Al(CH3CH(CH2)CH3)2(hfac) adsorbed on Al/Cu-terminated η2-CuAl(001) (axes b < c < a), hfac: hexafluoroacetylacetonate | detailed balance with unit sticking on r2SCAN+rVV10//rev-vdW-DF2 (remark: the same calculation in rev-vdW-DF2 missed its lab check on binding energies) | lg(k_des/s⁻¹) at T = 200 °C: -14.2 | lg(k_des/s⁻¹) at T = 300 °C: -8.2 | lg(k_des/s⁻¹) at T = 400 °C: -4.0
Al(CH3CH(CH2)CH3)2(Me-amd) adsorbed on Al/Co-terminated CoAl(110), Me-amd: N,N'-dimethylacetamidinate | detailed balance with unit sticking on rev-vdW-DF2 (remark: this method missed its lab check on binding energies; the program warned about an electronic state) | lg(k_des/s⁻¹) at T = 200 °C: -1.2 | lg(k_des/s⁻¹) at T = 300 °C: 2.8
Al(EtCp) adsorbed on Al-terminated NiAl(100) | detailed balance with unit sticking on RPBE//rev-vdW-DF2 (remark: the same calculation in rev-vdW-DF2 missed its lab check on binding energies; an adsorbate's ring lies on the surface, and has nearly left its metal) | lg(k_des/s⁻¹) at T = 200 °C: 7.4 | lg(k_des/s⁻¹) at T = 300 °C: 9.5 | lg(k_des/s⁻¹) at T = 400 °C: 11.0
PtF2 adsorbate on Pt(111) | detailed balance with unit sticking on r2SCAN+rVV10//rev-vdW-DF2 (remark: the same calculation in rev-vdW-DF2 missed its lab check on binding energies) | lg(k_des/s⁻¹) at T = 200 °C: -16.2 | lg(k_des/s⁻¹) at T = 300 °C: -10.6 | lg(k_des/s⁻¹) at T = 400 °C: -6.6